Compound, Space group, Functional, Result
NbTh₂B₆C₃, P6/mmm, r2SCAN meta-GGA, Nb quadrupolar coupling magnitude 47.2 MHz; highest nuclear quadrupole resonance frequency of niobium 7.87 MHz; Vzz at the B nucleus 0.90 ×10²¹ V/m²; electric field gradient asymmetry η at the boron nucleus 0.34; B quadrupolar coupling magnitude 0.881 MHz; highest nuclear quadrupole resonance frequency of boron 0.449 MHz
ZnPdCa₂, P4/mmm, r2SCAN meta-GGA, Pd quadrupolar coupling magnitude 34.2 MHz; highest nuclear quadrupole resonance frequency of palladium 10.3 MHz; Vzz at the Zn nucleus -1.63 ×10²¹ V/m²; electric field gradient asymmetry η at the zinc nucleus 0.00; Zn quadrupolar coupling magnitude 4.79 MHz; highest nuclear quadrupole resonance frequency of zinc 1.44 MHz
CrW₄V, P4/mmm, r2SCAN meta-GGA, Cr quadrupolar coupling magnitude 3.54 MHz; highest nuclear quadrupole resonance frequency of chromium 1.77 MHz
Fe₄EuKP₄, P4/mmm, r2SCAN meta-GGA, Eu quadrupolar coupling magnitude 70.4 MHz; highest nuclear quadrupole resonance frequency of europium 21.0 MHz; Vzz at the Fe nucleus 3.05 ×10²¹ V/m²; electric field gradient asymmetry η at the iron nucleus 0.64
LaCu3S3, R-3, r2SCAN meta-GGA, Cu quadrupolar coupling magnitude 9.72 MHz; highest nuclear quadrupole resonance frequency of copper 4.87 MHz; Vzz at the S nucleus 1.18 ×10²¹ V/m²; electric field gradient asymmetry η at the sulfur nucleus 0.65; S quadrupolar coupling magnitude 1.99 MHz; highest nuclear quadrupole resonance frequency of sulfur 1.06 MHz
ordered Rb₀.₂₅Na₀.₇₅NO₃, R32, r2SCAN meta-GGA, Na quadrupolar coupling magnitude 0.548 MHz; highest nuclear quadrupole resonance frequency of sodium 0.295 MHz
Mn₃NiO₈, R-3m, r2SCAN+U, Mn quadrupolar coupling magnitude 22.7 MHz; highest nuclear quadrupole resonance frequency of manganese 6.70 MHz
C₁₃H₁₈BrNO₂S, P-1, r2SCAN+rVV10, S quadrupolar coupling magnitude 5.36 MHz; highest nuclear quadrupole resonance frequency of sulfur 2.70 MHz; Vzz at the Br nucleus 67.8 ×10²¹ V/m²; electric field gradient asymmetry η at the bromine nucleus 0.04; Br quadrupolar coupling magnitude 506 MHz; highest nuclear quadrupole resonance frequency of bromine 253 MHz
TaTiCa₂O₆, P2₁/m, r2SCAN+U, Ta quadrupolar coupling magnitude 1439 MHz; highest nuclear quadrupole resonance frequency of tantalum 308 MHz
GaAg₈Mg₂, C2/m, r2SCAN meta-GGA, Ga quadrupolar coupling magnitude 3.92 MHz; highest nuclear quadrupole resonance frequency of gallium 2.08 MHz
Na2Gd2Ti3O10, I4/mmm, r2SCAN meta-GGA, Gd quadrupolar coupling magnitude 125 MHz; highest nuclear quadrupole resonance frequency of gadolinium 62.3 MHz
InAuSr, P-6m2, r2SCAN meta-GGA, In quadrupolar coupling magnitude 316 MHz; highest nuclear quadrupole resonance frequency of indium 52.7 MHz
CsVBr3, P63/mmc, r2SCAN+U+rVV10, V quadrupolar coupling magnitude 0.330 MHz; highest nuclear quadrupole resonance frequency of vanadium 0.071 MHz; Vzz at the Br nucleus -13.0 ×10²¹ V/m²; electric field gradient asymmetry η at the bromine nucleus 0.57; Br quadrupolar coupling magnitude 97.4 MHz; highest nuclear quadrupole resonance frequency of bromine 51.2 MHz
Ga₂InGe₂, I4/mmm, r2SCAN meta-GGA, Ga quadrupolar coupling magnitude 4.44 MHz; highest nuclear quadrupole resonance frequency of gallium 2.22 MHz; Vzz at the Ge nucleus -1.22 ×10²¹ V/m²; electric field gradient asymmetry η at the germanium nucleus 0.00; Ge quadrupolar coupling magnitude 5.79 MHz; highest nuclear quadrupole resonance frequency of germanium 0.964 MHz
NiVAs, Pnma, r2SCAN meta-GGA, Ni quadrupolar coupling magnitude 5.52 MHz; highest nuclear quadrupole resonance frequency of nickel 2.90 MHz; Vzz at the As nucleus 3.90 ×10²¹ V/m²; electric field gradient asymmetry η at the arsenic nucleus 0.82; As quadrupolar coupling magnitude 29.4 MHz; highest nuclear quadrupole resonance frequency of arsenic 16.2 MHz
VTaPaO₆, P-31c, r2SCAN+U, V quadrupolar coupling magnitude 0.790 MHz; highest nuclear quadrupole resonance frequency of vanadium 0.169 MHz; Vzz at the O nucleus 2.63 ×10²¹ V/m²; electric field gradient asymmetry η at the oxygen nucleus 0.90; O quadrupolar coupling magnitude 1.63 MHz; highest nuclear quadrupole resonance frequency of oxygen 0.438 MHz
C12H10Cl2HgN4O2, P2/c, r2SCAN+rVV10, Cl quadrupolar coupling magnitude 40.0 MHz; highest nuclear quadrupole resonance frequency of chlorine 20.0 MHz
GaV₂Ti, Ama2, r2SCAN meta-GGA, Ga quadrupolar coupling magnitude 2.98 MHz; highest nuclear quadrupole resonance frequency of gallium 1.51 MHz
BiCeSrBaO₆, P-1, r2SCAN meta-GGA, Sr quadrupolar coupling magnitude 52.0 MHz; highest nuclear quadrupole resonance frequency of strontium 8.61 MHz
Pt₄Pd₂V, C2/m, r2SCAN meta-GGA, Pd quadrupolar coupling magnitude 57.9 MHz; highest nuclear quadrupole resonance frequency of palladium 15.9 MHz
AuCuCa, C2/m, r2SCAN meta-GGA, Cu quadrupolar coupling magnitude 16.7 MHz; highest nuclear quadrupole resonance frequency of copper 8.36 MHz
InAu₂Zr₂, P4/mbm, r2SCAN meta-GGA, In quadrupolar coupling magnitude 98.8 MHz; highest nuclear quadrupole resonance frequency of indium 16.5 MHz
HgSb2I6, P-31m, r2SCAN+rVV10, I quadrupolar coupling magnitude 749 MHz; highest nuclear quadrupole resonance frequency of iodine 224 MHz
Al₂GaSc₈, Immm, r2SCAN meta-GGA, Al quadrupolar coupling magnitude 5.86 MHz; highest nuclear quadrupole resonance frequency of aluminum 1.63 MHz